Computed values

In2Ga2Se5Te [P1, no. 1], neutral point defect Vac_Se (site 1 of 5), 30-atom cell, from the pure elements by HSE06+D3(BJ) (remark: doubtful: it includes the strain energy of another functional's geometry) => formation energy 1.3 eV
niobium carbide Nb2C [P-3m1, no. 164] by AM05 => density of states within about 0.4 eV of the Fermi level 0.513 states/eV per atom
Ca-Pd-Zn compound Ca3PdZn8 [C2/m, no. 12], point defect Na_Ca (16-fold site), 1 in 9 by GGA-PBEsol => substitution energy 0.9 eV
Pd6Ge2As [P-62m, no. 189] by GGA-PBEsol (remark: without LO-TO splitting) => highest zone-center phonon 234 cm-1
YRh2Bi2 [Pmmn], (010) surface, 9.5 Å film by WC => density of states within about 0.2 eV of the Fermi level 0.578 states/eV per atom
Rh-Co-Ni compound RhCo2Ni [P4mm, no. 99] by rMS-RPBEl (remark: doubtful: it includes the strain energy of another functional's geometry) => formation energy 0.0 eV/atom
cadmium zinc sulfide Cd2Zn3S5 [Cm, no. 8], (010) facet, 7.8 Å film by WC => ionization potential 6.1 eV
titanium chromium nitride Ti5CrN6 [C2/m, no. 12], (010) facet, 8.9 Å film by HSE06 hybrid DFT (remark: not the ground state; doubtful: it includes the strain energy of another functional's geometry) => surface energy 2.8 J/m2
hafnium zirconium tantalum germanide HfZrTa2Ge2 [I4mm, no. 107] by GGA-PBEsol => density of states within about 0.4 eV of the Fermi level 0.486 states/eV per atom
L12 TaIr3 [Pm-3m, no. 221] by GGA-PBEsol => Poisson's ratio (Hill average) 0.236, longitudinal speed of sound in a polycrystal 5.573 km/s, transverse speed of sound in a polycrystal 3.276 km/s, elastic Debye temperature 441.6 K
Y-Pd-Ni compound Y4PdNi [C2/c, no. 15] by HSE06 hybrid DFT (remark: doubtful: it includes the strain energy of another functional's geometry) => formation energy -0.4 eV/atom
zirconium niobium gallium carbide Zr3NbGa2C2 [P3m1, no. 156] by GGA-PBEsol => lowest optical phonon at the zone centre (negative if imaginary) 72.35 cm⁻¹
Mo4Se6TeS [P1, no. 1] by r2SCAN+D3(BJ) => density 6.514 g/cm³, mean distance to the nearest neighbour 2.530 Å, lattice constant a 6.566 Å, lattice constant b 6.804 Å, lattice constant c 7.386 Å, mean distance from Te to its 3 nearest neighbours 2.791 Å
Sr3CoRh2Ir3Ge6 [F222, no. 22] by optB88-vdW => density of states within about 0.4 eV of the Fermi level 0.370 states/eV per atom
Pt-Ni compound PtNi4 [I4/m, no. 87], (110) facet, 8.0 Å film by HISS => work function 4.2 eV
high-temperature Ru2Ge3, point defect Mo_Ge (5-fold site), 4.17% Mo by HSE06 hybrid DFT => theoretical widest gap near the Fermi level 0.436 eV, theoretical gap between filled and empty levels 0.436 eV, net spin moment of the cell 2 μB, largest spin moment on one atom 1.244 μB [experimental value: undoped Ru2Ge3 (tetragonal high-temperature phase, P-4c2): band gap 0.34 eV (high-temperature phase, gap derived from resistivity, resistivity vs temperature)]